formula & symmetry & system & method & remark & result \\
\hline
(2×1)-reconstructed Si(100) surface with each dimer atom capped by a single H & - & band of the antisymmetric deformation of CH3 bonded to Al (4 modes per cell) at the reacting site after the step Si-H* + AlMe3 → Si-AlMe2* + CH4, in-plane cell area of 1.2 nm² & rev-vdW-DF2 & the product may have lower forms & ω_harm (intensity-weighted mean) 1388 cm⁻¹ \\
GaAs(100)-(2×2), ending in As dimers with one H each & - & band of the As-H stretch of AsH bonded to As and two Ga (4 modes per cell), 1.3 nm² cell & DFT (PBEsol) & - & ω_harm (intensity-weighted mean) 2109 cm⁻¹ \\
amorphous SiO2 with 4.1 OH per nm² & - & band of the Si-H stretch of SiH3 bonded to O (the lower in wavenumber of 2 such; one mode per cell) at the reacting site before the step O-H* + O-SiH3* → (O)2SiH2* + H2 (earlier: SiH3(NiPr2) binds at O-H and loses NiPr2 as HNiPr2), 1.5 nm² cell & r2SCAN+rVV10 & such values missed their lab check in r2SCAN+rVV10; one small patch, and a learned potential made the glass & harmonic frequency 2211 cm⁻¹; band position with Morse anharmonic correction 2132 cm⁻¹; harmonic frequency with H replaced by D 1582 cm⁻¹ \\
4H-carborundum & - & carbon-on-silicon antisite paired with a fluorine-on-carbon substitution, 4H polytype, charge -1, Cs symmetry, local vibrational mode: the only one, mostly of atoms other than the defect's C and F, in a phonon gap & RPBE at r2SCAN's lattice & its lab check passed, but had no case like this & harmonic vibrational frequency 726 cm⁻¹ \\
hydroxylated monoclinic HfO2(-111), with 2.3 terminal OH and 2.3 bridging OH per nm² & - & band of the umbrella of CH3 bonded to O (3 modes per cell) at the reacting site after the step O-H* + Hf(OMe)4 → O-Hf(OMe)3* + MeOH, 1.3 nm² cell & DFT (PBEsol) & such values missed their lab check in r2SCAN+rVV10; the product may have lower forms & ω_harm (intensity-weighted mean) 1391 cm⁻¹ \\
zinc-blende InP & F-43m & N on P's site next to O on P's site, charge 0, Cs symmetry, local vibrational mode: the 3rd highest of 6, mainly a stretch of In-N & r2SCAN meta-GGA & - & harmonic vibrational frequency 400 cm⁻¹; harmonic vibrational frequency (64-site supercell, single k-point) 401 cm⁻¹; harmonic wavenumber after ¹⁶O → ¹⁸O isotopic substitution of the defect's oxygen 400 cm⁻¹; harmonic LVM frequency (defect nitrogen as ¹⁵N instead of ¹⁴N) 388 cm⁻¹ \\
beta-trisilicon tetranitride & - & hafnium-on-silicon substitution paired with a magnesium-on-silicon substitution, charge 0, C1 symmetry, local vibrational mode: the highest of 4, mostly of atoms other than the defect's Mg & HSE06 at r2SCAN's lattice & - & harmonic vibrational frequency 1212 cm⁻¹ \\
gaseous AsH2Cl⁻ & - & doublet, anion of: chloroarsine & ωB97X-D3(BJ) & - & harmonic frequency ω_1 (of 6 modes, lowest first) 145 cm⁻¹; harmonic frequency ω_2 (of 6 modes, lowest first) 297 cm⁻¹; harmonic frequency ω_3 (of 6 modes, lowest first) 360 cm⁻¹; harmonic frequency ω_4 (of 6 modes, lowest first) 1008 cm⁻¹; harmonic frequency ω_5 (of 6 modes, lowest first) 2227 cm⁻¹; harmonic frequency ω_6 (of 6 modes, lowest first) 2235 cm⁻¹ \\